Simulation summary

Crystal; Symmetry; System; Method; Remark; Result
ruthenium tetraoxide; I-42m; -; r2SCAN+D3(BJ); -; "VRH shear modulus G 10.50 GPa; Young's modulus (Voigt–Reuss–Hill average) 25.45 GPa; elastic tensor component C11 30.26 GPa; elastic tensor component C12 1.58 GPa; elastic tensor component C13 10.43 GPa"
Cd6SSeTe4; Cm; -; MACE-MPA-0 (machine-learned potential); -; "VRH shear modulus G 8.84 GPa; Young's modulus (Voigt–Reuss–Hill average) 23.43 GPa; VRH Poisson's ratio 0.325; speed of sound (longitudinal, polycrystalline) 2.579 km/s; polycrystalline transverse sound velocity 1.313 km/s; θ_D from elastic constants 134.0 K"
Ag2AuSb4; C2/m; -; PET-OMAD-S (machine-learned potential); -; "VRH shear modulus G 7.42 GPa; Young's modulus (Voigt–Reuss–Hill average) 21.54 GPa; VRH Poisson's ratio 0.451; speed of sound (longitudinal, polycrystalline) 3.029 km/s; polycrystalline transverse sound velocity 0.903 km/s; θ_D from elastic constants 107.0 K"
Ir6WTa; P-6m2; -; MACE-MPA-0 (machine-learned potential); -; "VRH shear modulus G 196.1 GPa; Young's modulus (Voigt–Reuss–Hill average) 504.9 GPa; elastic tensor component C11 701.6 GPa; elastic tensor component C12 254.6 GPa; elastic tensor component C13 249.3 GPa; elastic tensor component C33 655.6 GPa"
Al4BP5; I-4m2; at the lattice parameters of Ga4BP5; PBEsol; -; "VRH shear modulus G 51.78 GPa; Young's modulus (Voigt–Reuss–Hill average) 133.2 GPa; elastic tensor component C11 176.7 GPa; elastic tensor component C12 46.43 GPa; elastic tensor component C13 80.14 GPa"
GaNiTa; Cmcm; -; SevenNet-l3i5 (machine-learned potential); -; "VRH shear modulus G 30.48 GPa; Young's modulus (Voigt–Reuss–Hill average) 86.51 GPa; ΔE (vs. F-43m phase) -89.50 meV/atom; VRH Poisson's ratio 0.419; speed of sound (longitudinal, polycrystalline) 4.299 km/s; polycrystalline transverse sound velocity 1.604 km/s"
MnSnO4; P2_1/c; -; MACE-MPA-0 (machine-learned potential); -; "VRH shear modulus G 85.79 GPa; Young's modulus (Voigt–Reuss–Hill average) 218.0 GPa; VRH Poisson's ratio 0.271; speed of sound (longitudinal, polycrystalline) 6.804 km/s; polycrystalline transverse sound velocity 3.816 km/s; θ_D from elastic constants 565.7 K"
Pt2NiPbO6; Cmmm; -; MACE-MPA-0 (machine-learned potential); -; "VRH shear modulus G 53.96 GPa; Young's modulus (Voigt–Reuss–Hill average) 145.0 GPa; VRH Poisson's ratio 0.343; speed of sound (longitudinal, polycrystalline) 4.763 km/s; polycrystalline transverse sound velocity 2.327 km/s; θ_D from elastic constants 335.0 K"
ZnNiFe2C; P4/mmm; at the lattice parameters of Fe2NiZnN; PET-OMat-S (machine-learned potential); -; "VRH shear modulus G 77.76 GPa; Young's modulus (Voigt–Reuss–Hill average) 201.5 GPa; elastic tensor component C11 333.7 GPa; elastic tensor component C12 98.76 GPa; elastic tensor component C13 75.83 GPa; elastic tensor component C33 311.8 GPa"
IrTi2Si2; P4/mbm; -; SevenNet-0 (machine-learned potential); -; "VRH shear modulus G 45.41 GPa; Young's modulus (Voigt–Reuss–Hill average) 124.3 GPa; elastic tensor component C11 252.8 GPa; elastic tensor component C12 171.1 GPa; elastic tensor component C13 133.7 GPa; elastic tensor component C33 146.5 GPa"
Cu3NbSe3Te; R3m; -; PET-OMat-S+D3(BJ) (machine-learned potential); -; "VRH shear modulus G 25.09 GPa; Young's modulus (Voigt–Reuss–Hill average) 62.67 GPa; elastic tensor component C11 67.87 GPa; elastic tensor component C12 21.15 GPa; elastic tensor component C13 30.40 GPa; elastic tensor component C33 78.05 GPa"
Mo2Ta; Fd-3m; at the lattice parameters of TaV2; MACE-MPA-0 (machine-learned potential); -; "VRH shear modulus G 98.15 GPa; Young's modulus (Voigt–Reuss–Hill average) 276.5 GPa; elastic tensor component C11 591.9 GPa; elastic tensor component C12 459.4 GPa; elastic tensor component C44 127.7 GPa; VRH Poisson's ratio 0.408"
GaCoRuNb; F-43m; -; PET-OMat-S (machine-learned potential); -; "VRH shear modulus G 61.01 GPa; Young's modulus (Voigt–Reuss–Hill average) 166.1 GPa; elastic tensor component C11 241.0 GPa; elastic tensor component C12 178.1 GPa; elastic tensor component C44 94.86 GPa; VRH Poisson's ratio 0.361"
Sr3Ga3Si2SbO14; P321; -; SevenNet-0 (machine-learned potential); -; "VRH shear modulus G 42.82 GPa; Young's modulus (Voigt–Reuss–Hill average) 112.1 GPa; elastic tensor component C11 142.6 GPa; elastic tensor component C12 67.02 GPa; elastic tensor component C13 70.57 GPa; elastic tensor component C33 182.9 GPa"
CdK4As2; R-3m; -; PET-OMAD-S+D3(BJ) (machine-learned potential); -; "VRH shear modulus G 7.20 GPa; Young's modulus (Voigt–Reuss–Hill average) 19.04 GPa; elastic tensor component C11 30.14 GPa; elastic tensor component C12 10.77 GPa; elastic tensor component C13 9.89 GPa; elastic tensor component C33 39.24 GPa"
Fe5Ni6Ge; C2/m; -; MACE-MPA-0 (machine-learned potential); -; "VRH shear modulus G 79.46 GPa; Young's modulus (Voigt–Reuss–Hill average) 207.2 GPa; VRH Poisson's ratio 0.303; speed of sound (longitudinal, polycrystalline) 5.771 km/s; polycrystalline transverse sound velocity 3.066 km/s; θ_D from elastic constants 451.6 K"
In4Ga2AsSb5; Pmm2; -; MACE-MPA-0 (machine-learned potential); -; "VRH shear modulus G 20.02 GPa; Young's modulus (Voigt–Reuss–Hill average) 52.13 GPa; VRH Poisson's ratio 0.302; Vickers hardness predicted by an empirical model 3.023 GPa; speed of sound (longitudinal, polycrystalline) 3.610 km/s; polycrystalline transverse sound velocity 1.924 km/s"
NiLiO6I; P312; -; LDA+U; -; "VRH shear modulus G 44.41 GPa; Young's modulus (Voigt–Reuss–Hill average) 114.4 GPa; elastic tensor component C11 253.4 GPa; elastic tensor component C12 99.86 GPa; elastic tensor component C13 30.72 GPa"
Pb2Mn; I4/mcm; -; r2SCAN; "not the ground state; doubtful"; "VRH shear modulus G 20.09 GPa; Young's modulus (Voigt–Reuss–Hill average) 52.64 GPa; elastic tensor component C11 69.90 GPa; elastic tensor component C12 39.70 GPa; elastic tensor component C13 30.94 GPa; elastic tensor component C33 73.66 GPa"
SnCd2GeP2Sb2; C2; -; PBEsol; -; "VRH shear modulus G 23.74 GPa; Young's modulus (Voigt–Reuss–Hill average) 62.10 GPa; VRH Poisson's ratio 0.308; speed of sound (longitudinal, polycrystalline) 3.981 km/s; polycrystalline transverse sound velocity 2.098 km/s; θ_D from elastic constants 230.6 K"
MnAg2SiSSe3; Cm; -; MACE-MPA-0 (machine-learned potential); -; "VRH shear modulus G 13.42 GPa; Young's modulus (Voigt–Reuss–Hill average) 36.84 GPa; VRH Poisson's ratio 0.372; speed of sound (longitudinal, polycrystalline) 3.710 km/s; polycrystalline transverse sound velocity 1.673 km/s; θ_D from elastic constants 193.2 K"
In2PbFeCl6; R-3; -; MACE-MPA-0 (machine-learned potential); -; "VRH shear modulus G 7.58 GPa; Young's modulus (Voigt–Reuss–Hill average) 20.70 GPa; elastic tensor component C11 36.10 GPa; elastic tensor component C12 24.80 GPa; elastic tensor component C13 19.40 GPa; elastic tensor component C33 33.25 GPa"
TiSn4S4Se6; P3m1; -; PET-OMat-S+D3(BJ) (machine-learned potential); -; "VRH shear modulus G 18.05 GPa; Young's modulus (Voigt–Reuss–Hill average) 46.57 GPa; elastic tensor component C11 108.9 GPa; elastic tensor component C12 42.34 GPa; elastic tensor component C13 15.18 GPa; elastic tensor component C33 34.24 GPa"
Rh2MgCa2; Immm; -; PET-OMat-S (machine-learned potential); -; "VRH shear modulus G 24.70 GPa; Young's modulus (Voigt–Reuss–Hill average) 65.44 GPa; VRH Poisson's ratio 0.325; speed of sound (longitudinal, polycrystalline) 4.490 km/s; polycrystalline transverse sound velocity 2.288 km/s; θ_D from elastic constants 273.0 K"
OsKCsO4; I-4; -; r2SCAN; -; "VRH shear modulus G 3.07 GPa; Young's modulus (Voigt–Reuss–Hill average) 8.67 GPa; elastic tensor component C11 27.98 GPa; elastic tensor component C12 12.81 GPa; elastic tensor component C13 12.21 GPa"
SeOCl2; P21/m; -; r2SCAN+D3(BJ); -; "VRH shear modulus G 6.37 GPa; Young's modulus (Voigt–Reuss–Hill average) 15.79 GPa; VRH Poisson's ratio 0.239"
InIr7; Fm-3m; -; r2SCAN; -; "VRH shear modulus G 181.2 GPa; Young's modulus (Voigt–Reuss–Hill average) 458.8 GPa; elastic tensor component C11 504.6 GPa; elastic tensor component C12 238.0 GPa; elastic tensor component C44 222.5 GPa; VRH Poisson's ratio 0.266"
Pd6ReMg; I4mm; -; PET-OMat-S (machine-learned potential); -; "VRH shear modulus G 66.38 GPa; Young's modulus (Voigt–Reuss–Hill average) 174.6 GPa; elastic tensor component C11 220.3 GPa; elastic tensor component C12 127.1 GPa; elastic tensor component C13 128.5 GPa; elastic tensor component C33 205.9 GPa"
In4AuAgLa2; Amm2; -; PET-OMat-S (machine-learned potential); -; "VRH shear modulus G 30.62 GPa; Young's modulus (Voigt–Reuss–Hill average) 78.58 GPa; VRH Poisson's ratio 0.283; speed of sound (longitudinal, polycrystalline) 3.447 km/s; polycrystalline transverse sound velocity 1.896 km/s; θ_D from elastic constants 214.1 K"
ordered InTe0.5Se0.5; P-6m2; -; PET-OMat-S+D3(BJ) (machine-learned potential); -; "VRH shear modulus G 12.02 GPa; Young's modulus (Voigt–Reuss–Hill average) 31.24 GPa; elastic tensor component C11 54.11 GPa; elastic tensor component C12 19.53 GPa; elastic tensor component C13 13.86 GPa; elastic tensor component C33 36.55 GPa"
Pd2Fe; Pnma; -; PET-OMat-S (machine-learned potential); -; "VRH shear modulus G 47.79 GPa; Young's modulus (Voigt–Reuss–Hill average) 129.3 GPa; VRH Poisson's ratio 0.353; speed of sound (longitudinal, polycrystalline) 4.530 km/s; polycrystalline transverse sound velocity 2.159 km/s; θ_D from elastic constants 296.4 K"
FeCoNi4; C2/m; -; EAM (force field); -; "VRH shear modulus G 70.97 GPa; Young's modulus (Voigt–Reuss–Hill average) 186.5 GPa; VRH Poisson's ratio 0.314; speed of sound (longitudinal, polycrystalline) 5.466 km/s; polycrystalline transverse sound velocity 2.847 km/s; θ_D from elastic constants 425.8 K"